Simulation summary

ωB97X-D3(BJ) run on gaseous MnO2, name: manganese dioxide finished: Mn–O distance (center to ligand) = 1.575 Å, oxygen–manganese–oxygen angle = 130 deg
transition-state theory on HSE06-D3(BJ)//r2SCAN+rVV10 run on amorphous Ta2O5 with 4.7 OH/nm², MoO2Cl2 adsorbed on a full inhibitor layer of bis(dimethylamino)dimethylsilane (bound by SiMe2(NMe2)2 + H* → SiC4H12N* + C2H7N; 3.1 per nm²), 1.27 nm² surface unit cell (remark: not checked against measurements; one patch of a glass that a learned potential made; the slab has a lower form; with estimated vibrations) finished: Arrhenius E_a for molecular desorption at 400 °C = 0.89 eV, log10 k_des (k_des in s⁻¹) for desorption of the intact molecule at 250 °C = 9.4, log10 k_des (k_des in s⁻¹) for desorption of the intact molecule at 400 °C = 11.4, log10 k_des (k_des in s⁻¹) for desorption of the intact molecule at 550 °C = 12.6
transition-state theory on optB88-vdW//r2SCAN+rVV10 run on clean (100) surface of Si0.5Ge0.5 with p(2×2) ordering of buckled dimers, reaction SiH4 → SiH3* + H*, cell footprint 1.22 nm², gas pressure set to 10 Pa (remark: r2SCAN+rVV10 missed its lab check on sticking probabilities; a lower path may exist; one random arrangement of the alloy) finished: log10(r_net / s⁻¹) per site at 150 °C, competing reactions neglected = -0.5, log10(r_net / s⁻¹) per site at 250 °C, competing reactions neglected = -0.1, log10(r_net / s⁻¹) per site at 350 °C, competing reactions neglected = 0.2, log10(r_net / s⁻¹) per site at 450 °C, competing reactions neglected = 0.0
PBEsol on HSE06 geometries run on α-GaN, Ge–vacancy complex (GeGa–VGa), charge -1, spin 1/2, about Cs symmetry, nucleus: Ga with 4 N at 1.95 to 1.96 Å, 2.94 Å from the atom with the most spin (remark: the isotropic part lacks core polarization) finished: ⁶⁹Ga isotropic hyperfine coupling = -5.91 MHz, dipolar hyperfine coupling T(⁶⁹Ga) (A∥ = A_iso + 2T) = 0.35 MHz
HSE06 on r2SCAN geometries (VASP) run on SiC in #186, B_Si substitutional defect at a (0001) double Shockley SF (DSSF) with (6,2) stacking, 4H structure, stacking in Zhdanov notation toward the Si-polar face, net charge -1, ΔE = E(site) − E(bulk h site on the polar fault's lower-energy side) (remark: not checked against measurements; uncertain by about 0.01 eV from the potential step across the fault) finished: site energy E_site in cubic (ABC) stacking at a distance of 0.9 Å from the central plane of the fault in the anion-face direction = 0.181 eV, site energy at 1.6 Å from the fault center toward the cation face (cubic stacking) = 0.115 eV, site energy at 4.1 Å from the fault center toward the cation face (cubic stacking) = 0.051 eV
B2GP-PLYP-D3(BJ)//ωB97X-D3(BJ) run on electron-induced ion-pair dissociation of gaseous Rh(CO)(N2) into CO⁺ and Rh(N2)⁻ (remark: not checked against measurements) finished: reaction threshold energy from thermochemistry at 0 K = 15.08 eV
DD-RSH-CAM run on alpha-GeTe in R3m, interstitial Cl (remark: a lower state may be missing; the guest may have taken a host atom's site; this method missed its lab check) finished: q_min (lowest stable charge state) = -1 e
LAK on r2SCAN geometries run on amorphous multicomponent oxide with In, Ga and Zn cations in a mole ratio of 4:1:1, In atom (neighbours O at 2.15, 2.15, 2.20 and 2.48 Å; nearest metal Zn at 2.93 Å; 3.68 Å from the defect) with the most spin in its sphere at an O vacancy holding one H (charge 0; as H on metal; the missing O was bonded to 3 In and 1 Zn; nearest metals Zn at 1.6 Å, In at 2.1 Å, In at 2.2 Å, In at 3.6 Å and In at 3.6 Å) (remark: a learned potential made the glass; this form is never the stable one in HSE06) finished: l = 0 component of the spin population in the atom's PAW augmentation sphere = 0.160 electrons, α minus β p-electron population in the atom's PAW sphere = 0.101 electrons, spin-up minus spin-down d occupation in the atom's PAW sphere = -0.002 electrons
LAK on r2SCAN geometries run on amorphous multicomponent oxide with In, Ga and Zn cations in a mole ratio of 2:1:1, Zn atom (bonded to 4 O; 3.65 Å from the defect) at an O vacancy holding one H (charge -1; as H on metal; the missing O was bonded to 3 In and 1 Zn; nearest metals Zn at 1.9 Å, In at 2.2 Å, In at 2.2 Å, In at 2.8 Å and Zn at 3.5 Å) (remark: such values missed their lab check; a learned potential made the glass; it may ionize in a larger cell; metals trap two of the electrons, and in HSE06 such forms are almost never as stable as charge +1) finished: C_Q(⁶⁷Zn) = 24.7 MHz
RPBE//rev-vdW-DF2 run on CH3C(C)(CH3)NH2* → CH3C(C)CH3* + NH2* on Ru(0001) (remark: not checked against measurements) finished: reaction energy with each species adsorbed separately = -0.31 eV
DFT-HSE06 run on WO3 in #14, interstitial C (C_i) (remark: a lower state may be missing; the host's gap is unsure; this method missed its lab check) finished: E(+4/+3) - E_VBM = 2.48 eV, E_CBM - E(+4/+3) = 0.63 eV
ωB97M-V//ωB97X-D3(BJ) run on gas-phase dissociative ionization e⁻ + AuMe(N2) → AuMe + N2⁺ + 2 e⁻ (remark: not checked against measurements; unsure, as CCSD(T) disagrees) finished: reaction threshold energy from thermochemistry at 0 K = 16.56 eV
rev-vdW-DF2 run on Si-terminated PtSi(011) bearing a SiH adlayer (axes b < a < c), 1.58 nm² surface supercell (remark: not checked against measurements) finished: average formation energy per adsorbate at a coverage of 0.6 nm⁻², relative to gas-phase SiH4 and H2 = -0.28 eV, average formation energy per adsorbate at a coverage of 2.5 nm⁻², relative to gas-phase SiH4 and H2 = -0.47 eV, average formation energy per adsorbate at a coverage of 5.1 nm⁻², relative to gas-phase SiH4 and H2 = -0.44 eV, average formation energy per adsorbate at a coverage of 7.6 nm⁻², relative to gas-phase SiH4 and H2 = -0.46 eV, average formation energy per adsorbate at a coverage of 10.1 nm⁻², relative to gas-phase SiH4 and H2 = -0.45 eV, average formation energy per adsorbate at a coverage of 11.4 nm⁻², relative to gas-phase SiH4 and H2 = -0.37 eV
HSE06 ΔSCF on r2SCAN+rVV10 geometries run on hydroxylated bixbyite Y2O3(111) substrate with 3.1 × 10¹⁴ bridging OH groups/cm², surface O atom (bonded to 4 Y; 1.8 Å below the surface's top heavy atom; one of 12 alike) (remark: its lab check passed, but had no case like this) finished: O 1s core-electron binding energy (CEBE) relative to vacuum after calibration to a single measured line = 532.72 eV, oxygen 1s core-electron binding energy shift (ΔCEBE) from the same level in the substrate = -0.09 eV
PBEsol + dilute-defect thermodynamics run on Al3Lu in #221, lutetium antisite on the aluminum site paired with aluminum interstitial, minimum-energy arrangement from the configurations searched (remark: not checked against measurements) finished: Arrhenius formation energy at 300 °C at exact stoichiometry = 3.62 eV, Arrhenius formation energy at 300 °C in Al-rich material (0.2 at.% excess Al) = 4.81 eV, Arrhenius formation energy at 300 °C in Lu-rich material (0.2 at.% excess Lu) = 2.06 eV
r2SCAN+rVV10 run on unpassivated Si(100) surface, p(2×2) reconstruction with buckled dimers, etch step (*Si)2(*SiF)SiF → the surface without it + SiF2(g) (SiF2 leaving, with its neighbour's F; once the site has reacted with 1 F2), surface unit cell of 1.18 nm² (remark: this method missed its lab check on desorption; for the first to leave a perfect terrace; other bonds change too) finished: overall reaction energy to the desorbed products = 4.77 eV
r2SCAN-D4//ωB97X-D3(BJ) run on gas-phase dissociative electron attachment e⁻ + iPrNH2 → CH3CH(CH2)NH2 + H⁻, parent molecule: isopropylamine (remark: not checked against measurements) finished: reaction threshold energy from thermochemistry at 0 K = 3.43 eV
r2SCAN+rVV10//rev-vdW-DF2 run on O-transfer step from adsorbed OBO to the Rh(111) surface, OBO* → BO* + O* (remark: the same calculation in rev-vdW-DF2 missed its lab check; the slab's lower magnetic state isn't used) finished: activation energy from the adsorbed reactant = 1.43 eV
PBEsol ΔSCF on r2SCAN+rVV10 geometries run on bare Ir(111), O atom (in H2O; bonded to 2 H, and to Ir of the surface; donating an H bond to O) of reacted H2O2 (split into H2O (on Ir) and O (on Ir)), coverage 0.98 per nm² (remark: other products may be lower) finished: O 1s core-level binding energy relative to E_F (calibrated against one experimental peak) = 533.14 eV
DFT-r2SCAN run on amorphous multicomponent oxide with In, Ga and Zn cations in a mole ratio of 10:1:1, O atom (bonded to 3 In and 1 Ga at 1.84 to 2.32 Å) (the lower in coupling of 2 such), quenched sample no. 1, free of defects (remark: such values missed their lab check; a learned potential made the glass) finished: ¹⁷O quadrupole coupling C_Q (eQV_zz/h) = -2.63 MHz, electric-field-gradient (EFG) asymmetry η = 0.21
r2SCAN-D4//ωB97X-D3(BJ) run on the gas-phase ligand exchange Cu(iPr-amd) + AlCl3 → CuCl + Al(iPr-amd)Cl2, iPr-amd: N,N'-diisopropylacetamidinate (remark: not checked against measurements) finished: enthalpy of reaction at 298 K = -137.2 kJ mol⁻¹
ωB97M-V//ωB97X-D3(BJ) run on gas-phase dissociation Zn(allyl)Cl⁻ → ZnCl⁻ + allyl (remark: not checked against measurements) finished: dissociation energy at 0 K = 0.79 eV
binary-encounter-Bethe (BEB) theory on Hartree-Fock orbitals with an ωB97M-V threshold run on gaseous AuS, name: gold monosulfide (remark: not checked against measurements; Hartree-Fock's electronic state may differ from DFT's) finished: total ionization cross section at an incident electron energy of 10 eV = 0.178 Å², total ionization cross section at an incident electron energy of 12 eV = 0.900 Å², total ionization cross section at an incident electron energy of 15 eV = 2.17 Å², total ionization cross section at an incident electron energy of 20 eV = 4.42 Å², total ionization cross section at an incident electron energy of 30 eV = 7.20 Å², total ionization cross section at an incident electron energy of 50 eV = 9.23 Å²
ωB97M-V//r2SCAN+rVV10 run on hydroxylated wurtzite ZnO(0001) (5.6 bridging OH per nm²) with adsorbed N2O, molecular adsorption, coverage 0.92 nm⁻² (remark: not checked against measurements; the slab has an unscreened polarization field) finished: energy of adsorption, negative when adsorption is favorable = -0.34 eV